First-principles data

Formula; Symmetry; System; lab value; Functional; Remark; Result
Sb2STe2; P2/m, monoclinic; -; -; HSE06+D3; -; "strong-absorption onset (α = 10 μm⁻¹) 1.175 eV; reflectance (589 nm) 56.75 %; real part of the complex refractive index at 589 nm 5.259; k at 589 nm 3.076; real part of the complex refractive index at 193 nm 1.135; k at 193 nm 1.785"
Cu2HgSiSe2Te2; Ama2, orthorhombic; -; -; r2SCAN meta-GGA; -; calculated band gap E_g 0.00 eV
MnFe4Pd2Ni intermetallic; P4/mmm, tetragonal; +2.4% uniaxial deformation along [100]; -; DFT (PBEsol); -; volume 12.5 A^3/atom
GeHF3; P63, hexagonal; P = 8 GPa; -; DFT-LDA; -; reciprocal of the direction-averaged inverse hole effective mass 1.947 m_e
MgPbSnTe3; P3m1; -; -; BEEF-vdW; -; "Hill-averaged shear modulus G_H 20.96 GPa; VRH-averaged elastic modulus E 53.23 GPa; c11 63.86 GPa; c12 24.28 GPa; c13 27.59 GPa"
VWMoMn intermetallic; P42/mmc, tetragonal; -; -; MACE-MPA-0 (machine-learned potential); -; energy relative to the ordered F-43m structure 2.118 meV/atom
CaCu5-type LaNi5; -; [0001]–[11-20] shear strain: +1.12%; -; DFT (PBEsol); -; net spin moment 0.21 μ_B/atom
lead zinc selenide (Pb4Zn3Se7); R3m, rhombohedral; -; -; DFT (PBEsol); -; volume 23.7 A^3/atom
MgCdCu3Sn intermetallic; P63mc, hexagonal; -; -; PBEsol+D3; doubtful: it includes the strain energy of another functional's geometry; E_form -0.07 eV atom⁻¹
MgLa3O; Pm-3m; -; -; DFT (PBEsol); -; electronic density of states near the Fermi level (within about 0.2 eV) 0.769 states/eV per atom
BaSiS3; C2/m; -; -; EV93; -; reciprocal of the direction-averaged inverse hole effective mass 1.705 m_e
GeSiCSn; I212121, orthorhombic; under uniaxial strain of +2% in the [010] direction, other dimensions fixed; -; evGW@r2SCAN; -; calculated smallest direct gap 1.364 eV
C10H18Br2N4S2Sn; P-1, triclinic; -1.2% uniaxial deformation along [010]; -; rVV10; doubtful: the cell's symmetry or starting geometry may have kept it from a lower structure; calculated band gap E_g 3.16 eV
Sc3Mn2Pd intermetallic; P4/mmm, tetragonal; lattice parameters set to Ti3Mn2Pd values; -; r2SCAN meta-GGA; -; net spin moment 0.44 μ_B/atom
Sr2Cr3As2O2; I4/mmm, tetragonal; AFM stacking of FM (100) layers; -; DFT (PBEsol); -; net spin moment 0.00 μ_B/atom
β-MnB; -; AFM ↑↑↓↓; -; DFT (PBEsol); -; "largest atomic spin magnetic moment 1.443 Bohr magnetons; ΔE vs. the calculation with initially parallel spins 62.60 meV per Mn atom; electronic density of states near the Fermi level (within about 0.4 eV) 0.699 states/eV per atom"
Rb2PbSe2; Ibam; -; -; HSE12; -; calculated smallest direct gap 2.266 eV
Cr4AgZnO8; F-43m; -; -; DFT (PBEsol); -; "electronic density of states near the Fermi level (within about 0.4 eV) 0.381 states/eV per atom; spin polarization P close to the Fermi level 99.92 %; Hill-averaged shear modulus G_H 50.80 GPa; VRH-averaged elastic modulus E 139.8 GPa; c11 238.7 GPa; c12 161.6 GPa"
Y2ScIrAl3Sn2; Amm2, orthorhombic; -; -; SevenNet-0 (machine-learned potential); -; "Hill-averaged shear modulus G_H 20.50 GPa; VRH-averaged elastic modulus E 55.94 GPa; Poisson's ratio (Voigt–Reuss–Hill average) 0.365; longitudinal sound velocity v_l (polycrystalline) 3.907 km s⁻¹; transverse sound velocity v_t of the polycrystalline aggregate 1.804 km s⁻¹; θ_D from the mean sound velocity 217.6 K"
InB3P3As; Cm, monoclinic; -; -; PET-OMat-S (machine-learned potential); -; frequency of the lowest Γ-point optical mode (negative values denote imaginary frequencies) 69.58 cm-1
ZnGe2O5; P-1; -; -; r2SCAN meta-GGA; -; average electron effective mass 0.27 m_e
titanium nitride (Ti4N3); Cmmm, orthorhombic; -; -; DFT (PBEsol); -; electronic density of states near the Fermi level (within about 0.2 eV) 0.512 states/eV per atom
Pt3Cu4 intermetallic; R3m, rhombohedral; (0001) biaxial strain, ε_∥ = +2%, ε_⊥ = 0; -; HSE12s; -; calculated band gap E_g 0.00 eV
TaNb2MoW12 intermetallic; Fmmm, orthorhombic; -; -; r2SCAN meta-GGA; -; electronic density of states near the Fermi level (within about 0.4 eV) 0.400 states/eV per atom
alpha-TeO2; P41212; +3% biaxial strain in the (001) plane; -; HSE06+BSE; -; median energy of optical excitations 5.594 eV
C4H11NO2; P21/c; at 1.5 GPa; -; DFT-LDA; -; average electron effective mass 1.17 m_e
rubidium lithium selenide (RbLiSe); P4/nmm, tetragonal; -1.2% uniaxial deformation along [100]; -; DFT (PBEsol); -; "strain-induced change in total energy 0.506 meV/atom; longitudinal stress in uniaxial tension (+) or compression (−) -0.489 GPa"
stannite Cu2CdSnSe4; -; [100]–[001] shear strain: +6.75%; -; SOGGA; -; "strain-induced change in total energy 9.723 meV/atom; τ 1.954 GPa"
TiRhCoTl intermetallic; I-4m2, tetragonal; -; -; r2SCAN meta-GGA; -; net spin moment 0.00 μ_B/atom
Sc5P4S; I4/mmm, tetragonal; -; -; DFT (PBEsol); -; volume 17.9 A^3/atom
Sc5Sb4Se; I4/m, tetragonal; lattice parameters set to Sc5Sb4Te values; -; PET-OMat-S (machine-learned potential); -; "Hill-averaged shear modulus G_H 33.14 GPa; VRH-averaged elastic modulus E 83.39 GPa; c11 116.1 GPa; c12 32.63 GPa; c13 21.51 GPa; c33 133.7 GPa"
rock-salt TlCl; Fm-3m, cubic; under biaxial strain of -2% in the (110) plane; unstrained TlCl (Pm-3m): zone-centre TO phonon 62.8 cm⁻¹ (infrared absorption maximum); PET-OMat-S (machine-learned potential); without LO-TO splitting; highest phonon wavenumber at q = 0 (without LO–TO splitting) 77 cm-1